Calculated properties

Q: What does PBEsol on HSE06 geometries give for Al on Si's site next to interstitial Li in alpha-quartz SiO2 (P3221) (charge -1, spin 1/2, about C1 symmetry, nucleus: O with 2 Si at 1.60 to 1.63 Å, 3.34 Å from the atom with the most spin) (remark: this charge is never the stable one)?
A: The isotropic ¹⁷O HFCC is -105 MHz, the anisotropic ¹⁷O hyperfine coupling constant b (A∥ = a + 2b) is -4.31 MHz, the ¹⁷O quadrupole coupling constant is -5.60 MHz and the net spin within the atom's Voronoi cell is 0.064 electrons.

Q: What does r2SCAN ΔSCF on r2SCAN+rVV10 geometries give for a surface Cl atom (bonded to Si of the adsorbate; 3.0 Å above the adsorbate-free surface's top heavy atom) beside reacted Si2H6 (split into SiH3 (on Si) and ClH3Si (with Cl from the slab, with no bond to the surface)) on Cl-terminated Si(111) (one Cl per top-layer Si atom) (coverage 0.87 × 10¹⁴ cm⁻²) (remark: its lab check passed, but had no case like this; other products may be lower)?
A: The BE(Cl 2p3/2) relative to E_vac of the surface prior to adsorption (single-line experimental calibration) is 205.23 eV.

Task: estimate the r2SCAN+rVV10 result for the etch step (*Ge)2(*SiCl)GeCl → (*Ge)2GeCl2 + *Si (Cl moving from its neighbour; once the site has reacted with 1 Cl2) on clean Si0.5Ge0.5(100) p(2×2) with asymmetric dimers (1.22 nm² slab model) (remark: one random arrangement of the alloy; so low a frequency is only rough).
Answer: lower bound on the wavenumber of the unstable (imaginary) mode at the TS 82 1/cm

Q: What does r2SCAN ΔSCF give for an N atom (bonded to 6 Ti at 2.10 to 2.15 Å; 3.0 Å from the defect's centre; 2.2 Å into the electrode from the electrode's other outer plane) at an N vacancy (4.3 Å into the electrode from the electrode's outer plane) in a stack of TiN(001)/a-Al2O3/TiN(001) stack with 5.2 extra O atoms per nm² (remark: atoms' shifts narrowly missed their lab check; one small model of the interface; the stack has a lower, rebuilt form)?
A: The N 1s BE (vs. EF, calibrated to one measured line) is 397.13 eV and the ΔBE of N 1s (reference: mean line inside the electrode, defect absent) is -0.16 eV.

Q: What does HSE06 give for Sb on C's site in Si2CN4 (Aea2)?
A: The distance between Sb and its nearest neighbor N in the +1 charge state is 1.93 Å, the Sb displacement from the ideal lattice site, charge state +1 is 1.48 Å, the distance between Sb and its nearest neighbor N in the 0 charge state is 1.94 Å, the Sb displacement from the ideal lattice site, charge state 0 is 1.08 Å, the distance between Sb and its nearest neighbor N in the -1 charge state is 1.90 Å and the Sb displacement from the ideal lattice site, charge state -1 is 0.95 Å.

Q: What does rev-vdW-DF2 give for one magnesium atom adsorbed on a 1T-phase HfS2 monolayer (remark: the same calculation in r2SCAN+rVV10 missed its lab check on metal adatoms)?
A: The Eb of the adatom relative to the free atom (negative = bound) is -1.341 eV.

Q: What does LAK on r2SCAN geometries give for an O atom (bonded to 2 In and 1 Ga; 2.68 Å from the defect) at an O vacancy holding two H (charge 0; as two H on metals; the missing O was bonded to 4 In; nearest metals In at 2.2 Å, In at 2.2 Å, In at 2.3 Å, In at 2.4 Å and Ga at 3.7 Å) in a-In-Ga-O (cation ratio In:Ga = 2:1) (remark: such values missed their lab check; a learned potential made the glass)?
A: The nuclear quadrupole coupling constant C_Q of ¹⁷O is 5.19 MHz.

Task: estimate the r2SCAN+rVV10 result for initially clean ZrN(100) after adsorption of 4.8 S atoms per nm² (A = 0.84 nm² per surface cell) (remark: a rebuilt layer, which a real surface needn't reach).
Answer: mean Bader charge of lifted surface Zr bonded to 3 S from the added atoms, before modification 1.99 e, mean net Bader charge after modification, lifted surface Zr atoms bonded to 3 added S atoms 2.08 e, mean d(Zr–N) of intact back bonds before modification (lifted surface Zr bearing 3 added S) 2.293 Å and average length of the intact Zr–N back bonds after surface modification (lifted surface Zr bonded to 3 added S) 2.291 Å

Task: estimate the HSE06 result for Sc substituting for Mg in magnesia (MgO) (Fm-3m, no. 225) (charge 0, spin 1/2, about D4h symmetry, nucleus: Mg with 6 O at 2.10 to 2.11 Å, 2.98 Å from the atom with the most spin, mean of 4 alike).
Answer: CQ(²⁵Mg) 0.87 MHz, net spin within the atom's Voronoi cell 0.011 electrons and d-orbital spin population in the atom's PAW sphere 0.002 electrons

Task: estimate the RPBE on rescaled r2SCAN geometries result for a free-standing 0.22 nm thick (0001) film of TaSi2 (P6222) (1 atomic layer, 300 K, current along [10-10]) (remark: not checked against measurements; the relaxation wasn't fully converged).
Answer: conductance per unit width in the ballistic limit 5.70 G₀/nm, ballistic Landauer conductance per cross-sectional area G/A 2.00 ×10¹⁵ S/m², (G_bal/A)/(G_bal/A)_bulk 5.67, fraction of bulk conductivity at the same constant scattering time 8.93 and ratio of majority-spin to total ballistic conductance 50 %

Task: estimate the r²SCAN result for cleavage along a (001) plane doped with Co at Mo sites in molybdenum disilicide (MoSi2) (I4/mmm, no. 139) (C11b structure, Co sheet of 2.44 nm⁻² or 1 per 4 primitive surface cells, uncharged cell, fracture plane between atomic layers spaced 1.33 Å, Si outermost on each face).
Answer: largest site magnetic moment with the two halves pulled rigidly apart by 2.2 Å 1.37 μ_B and largest magnetic moment on any atom after complete rigid separation 1.43 μ_B

Task: estimate the HSE06 result for Sb substituting for Al in rhombohedral perovskite lanthanum aluminum oxide (total magnetic moment 1 μB for q = +1 and 0 μB for q = 0) (remark: one charge is never the lowest (negative U)).
Answer: (0/+) level relative to the valence band maximum 3.83 eV and (0/+) level's depth below the conduction band minimum 1.63 eV

Q: What does ωB97X-D3(BJ) give for the insertion WBr5(g) + GeH2(g) → W(GeH2Br)Br4(g) (remark: the bond is only partly broken in the product)?
A: The ΔS of reaction at 1 bar and 298 K is -169.6 J/(mol K) and the ΔZPE_rxn is 15.2 kJ/mol.

Task: estimate the RPBE on rescaled PBEsol geometries result for a freestanding 1.73 nm thick membrane with (100) surface orientation, made of nickel (Ni) (Fm-3m, no. 225) (10-layer slab) (remark: not checked against measurements).
Answer: E − E_bulk per atom at 0 K 0.154 eV atom⁻¹ and excess energy normalized by the nominal surface area at 0 K 1.96 J m-2

Q: What does r²SCAN give for the F-F pair (F(i)–F(i)) in wurtzite gallium(III) nitride (P6_3mc, no. 186) (charge -2, Cs symmetry, local vibrational mode: the highest of 3 found about its light atoms, shared by the defect's F and F, in a phonon gap)?
A: The fractional contribution of one of the defect's two fluorine atoms to the kinetic energy of the mode is 0.32, the proportion of the vibrational mode's kinetic energy carried by the other atom of the defect's F pair is 0.30, the kinetic energy distribution (KED) fraction for one nitrogen atom in the vicinity of the defect is 0.11, the fractional contribution to the mode kinetic energy from a Ga neighbour 1.91 Å away from the F of the defect is 0.10 and the polar angle θ of the displacement relative to c (one F of the two in the defect) is 51 degrees.

Q: What does LDA give for a perovskite SrTiO3/SrHfO3 (001) superlattice (period of 1 and 3 cation planes, no applied stress, Pc, pseudocubic lattice vectors with a ≤ b, single domain, 0 K, clamped cell) (remark: not checked against measurements; the cell is polar, so this may be a frozen ferroelectric's response; omits the quantum motion that keeps real SrTiO3 non-polar)?
A: The isotropic average of the static dielectric tensor is 33.7, the static dielectric constant perpendicular to the layers is 37.8, the static dielectric constant ε0 in the a direction is 31.7, the static permittivity in the b direction is 31.7 and the static dielectric tensor component εcc is 37.8.

Q: What does B3LYP-D4/C-PCM give for aqueous-phase scission of the silicon–oxygen bond in Si(OH)F2-OSiH3 (a molecular model for SiO2) by HF (4 extra explicit H2O, [etchant] = 1 M, associative pathway) (remark: this method missed its lab check)?
A: The increase in Gibbs energy at 25 °C across the pair of points setting the barrier in ωB97M-V is 38.6 kJ/mol.

Q: What does r²SCAN give for Mg in the symmetric tilt Σ3(111)/[1-10] GB of fcc Ir (solute swapped for an Ir atom 2.2 Å from the plane of the boundary, one per 0.77 nm² of boundary area) (remark: this method missed its lab check)?
A: The segregation energy relative to a substitutional site in bulk Ir (negative = favorable segregation) is -0.15 eV.

Q: What does RPBE//rev-vdW-DF2 give for the bond-breaking step RhCl(PF3)2* → Rh(PF3)2* + chlorine adatom on rhodium (111) with a preadsorbed CO density of 7.6 nm⁻² (lateral cell area: 1.57 nm²)?
A: The Ea from the adsorbed reactant is 0.19 eV, the saddle-point energy with respect to the gaseous reactant is 0.29 eV and the ETS(covered) − ETS(clean), both relative to the gas phase is 1.90 eV.

Task: estimate the G0W0@ωB97X-D3(BJ)//ωB97X-D3(BJ) result for gaseous GeCl2(OH) (name: dichloro(hydroxo)germanium) (remark: not checked against measurements).
Answer: ionization energy of occupied level 7, counted from the highest, degenerate levels grouped 13.2 eV, ionization energy of occupied level 8, counted from the highest, degenerate levels grouped 13.3 eV, ionization energy of occupied level 9, counted from the highest, degenerate levels grouped 13.6 eV, ionization energy of occupied level 10, counted from the highest, degenerate levels grouped 13.9 eV, ionization energy of occupied level 11, counted from the highest, degenerate levels grouped 14.1 eV and ionization energy of occupied level 12, counted from the highest, degenerate levels grouped 14.5 eV

Q: What does harmonic transition-state theory on rev-vdW-DF2 give for AlH(CH3)2* dissociation to AlH(CH3)* and CH3* on the Al-terminated Al3Ti(110) surface at a precoverage of 6.4 I nm⁻² (lateral cell area: 1.4 nm²) (remark: this method missed its lab check on clean surfaces' barriers; the surface itself rearranges; the layer rearranges into a lower form than its reference; an adsorbed state may be short-lived; the layer has a lower arrangement that the search missed; counts from the reactant's rearranged layer)?
A: The log10 k_fwd (s⁻¹) at 200 °C is 6.3, the log10 k_fwd (s⁻¹) at 300 °C is 7.3 and the log10 k_fwd (s⁻¹) at 400 °C is 8.0.

Q: What does HISS give for the oxygen vacancy with an added nitrogen atom near the interface of monoclinic HfO2(001) deposited on amorphous SiO2 (d = 0.5 Å from interface 2 into m-HfO2) (remark: one site in one model; includes a wider rearrangement of the stack; not checked against measurements)?
A: The N binding energy at fixed charge state q = +2 (free-atom reference, positive = bound) is 1.10 eV, the N binding energy at fixed charge state q = +1 (free-atom reference, positive = bound) is 3.36 eV, the binding energy (positive if bound) relative to a free N atom (Fermi level at the VBM of monoclinic HfO2) is 1.10 eV and the binding energy (positive if bound) relative to a free N atom (Fermi level at mid-gap of monoclinic HfO2) is 5.14 eV.

Q: What does HSE06 give for an Al dangling bond backed by three N, with the Al replaced by Mg, near the Si3N4/polar Al0.25Ga0.75N interfaces (depth 0.7 Å in Al0.25Ga0.75N from interface 1 between metal-polar (0001) Al0.25Ga0.75N and Si3N4) (remark: one site in one model)?
A: The net spin magnetic moment in charge state -1 is 1 μ_B, the minimum bond length at the Mg atom (Mg–N bond), charge state -1 is 2.042 Å, the IAO-based partial atomic charge on Mg at total charge -1 is 1.44 e and the Hirshfeld spin on the main spin-bearing atom, Mg, q = -1 is 0.23 μ_B.

Task: estimate the HSE06 on r2SCAN geometries result for a Zn atom (bonded to 4 O at 1.93 to 2.09 Å) in amorphous indium gallium zinc oxide with an atomic ratio of In:Ga:Zn = 3:1:1 (quenched sample no. 8, free of defects) (remark: such values missed their lab check; a learned potential made the glass).
Answer: C_Q(⁶⁷Zn) 30.0 MHz